First-principles data

RuNi₃Si₂(121) slab in Pmc2₁, without spin polarization by r2SCAN -> specific surface energy 2.26 J/m^2
TlSeS(021) slab in C2 by r²SCAN+rVV10 -> specific surface energy 0.21 J/m^2
cubic rubidium hexafluorogermanate(110) slab by r2SCAN -> specific surface energy 0.19 J/m^2
V₃GeC₂(101̄0) slab in P6₃/mmc by r2SCAN -> specific surface energy 1.73 J/m^2
In₂Ba₃P₄(201) slab in C2/c by r2SCAN -> specific surface energy 0.55 J/m^2
Al₅Cu₃Sc₂(021) slab in Cmc2₁ by r2SCAN -> specific surface energy 1.62 J/m^2
Ni₆La₁₂Sb(211) slab in Im3̄, without spin polarization by r2SCAN -> specific surface energy 0.82 J/m^2
spinel zinc cobaltite(100) slab, without spin polarization by r2SCAN (remark: may be polar) -> specific surface energy 2.21 J/m^2